oxygen interstitial close to the amorphous HfO₂/amorphous In₂O₃ interface, a-In₂O₃ side, 5.0 Å from interface 2, nearest neighbors 2 In and 1 O (q = +2), 3 In (q = -2) / TASK (remark: one site in one model; the glass itself may hold the carrier; includes a wider rearrangement of the stack; the defect moves or rebonds away from this site; not converged with the cell's size; the same calculation in HSE06 missed its lab check) / (0/-2) charge transition level above the VBM of amorphous In₂O₃ 1.43 eV